Task: estimate the HISS result for trivalent Si center back-bonded to two Si atoms and one O atom near the Si(001)/Al2O3 interface (0.6 Å into the Si from interface 1, the upper (001) face of Si against Al2O3, total charge 0, reaction: Si-H + NH3 → Si-NH2 + H2) (remark: one path at one site in one model; the bonds that change differ from those named; the products have a lower arrangement; not checked against measurements).
Answer: barrier height for the reverse reaction 0.59 eV and reaction energy 0.59 eV

Task: estimate the RPBE ΔSCF on r2SCAN+rVV10 geometries result for a surface Cu atom (bonded to 9 Cu, and to Ni of the adsorbate; level with the adsorbate-free surface's top heavy atom; one of 3 alike) beside the adsorbed product of the step Ni(CO)4 → Ni(CO)3* + CO* on bare Cu(111) slab (1.14 nm⁻² coverage) (remark: its lab check passed, but had no case like this; the product may have lower forms).
Answer: Cu 2p3/2 BE (vs. E_F, one-point calibration to experiment) 932.64 eV and Cu 2p3/2 core-level shift with respect to the substrate line -0.17 eV

Task: estimate the RPBE on r2SCAN geometries result for Nb-for-Ta substitution in amorphous Ni50Ta50 (averaged over sites) (remark: not checked against measurements; a learned potential made the glass; only 1 site gave a value; sites were chosen for an easy hop of the host's atom).
Answer: defect-pair binding energy with a neighbouring V_Ta (positive: attractive, negative: repulsive) -0.08 eV and ΔE‡ for the hop into a neighboring Ta vacancy 0.10 eV

Task: estimate the BEEF-vdW on rev-vdW-DF2 geometries result for an ordered monolayer of the silanetriol C7H10O3Si (O-H* + R-Si(OH)3 → O-Si(OH)2R* + H2O, R = benzyl) on 4H-SiC(0001), with one OH on each top Si atom (4.88 molecules per nm², 2 per cell) (remark: not checked against measurements; on the hexagonally stacked one of this polytype's two terraces; the silanes aren't cross-linked).
Answer: SAM formation energy per molecule vs the unfunctionalized surface and gas-phase precursor (negative if exothermic) 0.84 eV

Task: estimate the HSE06 on r2SCAN+rVV10 geometries result for polar orthorhombic (Pca21) Hf0.5Zr0.5O2 ((101) film at -1% biaxial strain, one quasi-random Hf16Zr16O64 cell, uniform polarization reversal with the polar and spacer layers swapping roles).
Answer: theoretical band gap (at the transition state) 6.0 eV

Q: What does r2SCAN+rVV10 give for the vacancy left by removing a top Fe atom (originally bonded to 5 F) and 3 F on FeF3(01-12) (5-fold-coordinated site) (simulation cell with a 1.33 nm² cross-section parallel to the surface) (remark: not checked against measurements)?
A: The change in energy once the other metal atoms can change sites is -0.50 eV.

Q: What does r2SCAN give for a tantalum-on-hafnium substitution complexed with hydrogen in an interstitial position in polar orthorhombic hafnium(IV) oxide in Pca21 (charge state 0, C1 symmetry)?
A: The H-Ta bond distance at the defect site is 1.765 Å and the total spin magnetic moment is 0 Bohr magnetons.

Q: What does r2SCAN molecular dynamics give for one impact of a neutral 25 eV Xe atom on initially clean buckled-dimer Si(100)-p(2×2) with 10.2 Cl atoms added per nm² (θ = 0°, impact point 0.1 Å from the uppermost Si atom, impact parameter 1.85 Å to an Cl at +1.0 Å and 0.10 Å to an Si at 0 Å relative to the top, T_s = 0 K) (remark: not checked against measurements; one trajectory, not a mean)?
A: The final kinetic energy of the scattered Xe atom is 1.44 eV, the Xe energy retention on reflection is 5.7 %, the angle of reflection θ_r of Xe relative to the normal is 17 deg and the lab-frame scattering angle of reflected Xe w.r.t. its incident direction is 163 deg.

Task: estimate the result of a mean-field microkinetic model on optB88-vdW//rev-vdW-DF2 (worse than guessing on published processes) for thermal ALD of ZrSi2 on Si-terminated ZrSi2(021) (axes c < a < b) from Zr(CH3)2Cp2, then SiH3Cl (doses: 10 Pa for 2 s then 100 Pa for 10 s, with 5 s purges) (remark: this model missed its lab check; the model has no sink for the precursor's carbon, so any that stays limits growth; no growth of ZrSi2, with solid SiC favoured; that may be false, as this functional puts deposition too far uphill).
Answer: net Si gain per ALD cycle at a substrate temperature of 400 °C 0.011 atoms/nm² and net Zr gain per ALD cycle at a substrate temperature of 400 °C 0.0053 atoms/nm²

Task: estimate the r2SCAN+rVV10 result for the reaction Si-O + HBr → Si-Br + H-O of one molecule with one Si-O bond in amorphous silicon oxycarbide with 9% C and no H (modelled as Si42C10O64) (at one 1.67 Å bond picked as typical, with the attacked Si bonded to 3 O and 1 C, and the leaving O to 2 Si at an angle of 131° to the bond) (remark: this method missed its lab check on reaction energies; the glass is a bond-switching model).
Answer: reaction free energy ΔG (T = 25 °C, p = 1 bar for each gas) 1.71 eV, reaction free energy ΔG (T = 400 °C, p = 1 bar for each gas) 2.31 eV and reaction free energy ΔG (T = 900 °C, p = 1 bar for each gas) 3.10 eV

Q: What does RPBE//r2SCAN+rVV10 give for the reaction Ga* + 3 F* + 3 SiBr4(g) → GaBr3(g) + 3 SiFBr3(g) at the added Ga atom (originally bonded to 6 F) on GaF3(01-12) with an extra GaF3 formula unit (simulation cell with a 2.01 nm² cross-section parallel to the surface) (remark: r2SCAN+rVV10 missed its lab check on which materials etch)?
A: The overall reaction energy per atom removed is -1.94 eV.

Task: estimate the LAK on r2SCAN geometries result for an O atom (bonded to 2 In and 1 Ga; 2.96 Å from the defect) at an O vacancy with one H 3.7 Å away (charge -1; as H on metal; the missing O was bonded to 1 In and 2 Ga; the metals nearest to the vacant site are In at 1.5 Å, In at 2.0 Å, In at 2.4 Å, In at 3.3 Å and Ga at 3.3 Å) in amorphous ternary oxide containing indium and gallium in a mole ratio of 1 to 1 (remark: such values missed their lab check; a learned potential made the glass; it may ionize in a larger cell; metals trap two of the electrons, and in HSE06 such forms are almost never as stable as charge +1).
Answer: ¹⁷O quadrupolar coupling constant C_Q 5.10 MHz